MnCoPdNi [Pmmm] (+1% equibiaxial strain in (001)) was studied in DFT (LDA), where its magnetic moment equals 1.3 μB/atom.

NaCrO2 [C2/m] was studied in revTPSS, where its magnetic moment equals 0.0 μB/atom.

Mn2CrO4 [Cc] was studied in PBE+U, where its magnetic moment equals 0.0 μB/atom. Experiment gives Mn2CrO4 (spinel) a saturation moment per atom of 0.154 μB.

Within SCAN, Co2GeSi [P21/m] is found to have a magnetic moment of 0.2 μB/atom.

Within DFT-PBE, HfCr6Ga6 [Immm] is found to have a magnetic moment of 0.0 μB/atom.

Within DFT-PBE, TmMg [Pm-3m] is found to have a magnetic moment of 0.6 μB/atom.

HfVN2 [Imm2] was studied in DFT-r2SCAN, where its magnetic moment equals 0.2 μB/atom.

VNbO4 [Pbcn] was studied in DFT-PBE, where its magnetic moment equals 0.3 μB/atom.

Within DFT-HSE06, MnSnCl6 [R3] (+3% biaxial strain in the (0001) plane) is found to have a magnetic moment of 0.6 μB/atom.

Within vdW-DF-C09, TiTaCo8Cu2 [R3m] is found to have a magnetic moment of 0.5 μB/atom.

Within DFT (LDA), MnMoGe2 [P21] is found to have a magnetic moment of 0.6 μB/atom.

Within DFT-PBE, Sr3Ru2O7 [I4/mmm] (-2.25% equibiaxial strain in (100)) is found to have a magnetic moment of 0.3 μB/atom.